amorphous InGaZnO4 of low density (4.75 g/cm³), O atom (of a hydroxyl; neighbours Ga at 1.94 Å (which has 4 O), Zn at 2.07 Å (4 O), Zn at 2.44 Å (5 O); H at 0.990 Å; 0.99 Å from the defect) at interstitial H (charge -1; as a hydroxyl; nearest metals Ga at 2.4 Å, Ga at 2.5 Å, Zn at 2.5 Å, Zn at 3.2 Å and In at 3.4 Å) / HSE06 ΔSCF on r2SCAN geometries (remark: a learned potential made the glass; metals trap two of the electrons, and in HSE06 such forms are almost never as stable as charge +1; includes a lasting rearrangement of the glass; without the cell's charged background, about 0.2 eV higher per unit of positive charge) / core-level O 1s binding-energy shift (relative to its element's mean in the defect-free film) 1.54 eV
alpha-quartz SiO2 in P3221, interstitial C, net spin 1 μB at charge +1 and 0 μB at charge 0 / r2SCAN meta-GGA (remark: one charge is never the lowest (negative U); the same atoms are lower as another defect; from an extrapolated curve; such barriers missed their lab check, and real ones can be far lower) / classical capture barrier from the configuration-coordinate curves (electron capture at charge +1) 2.27 eV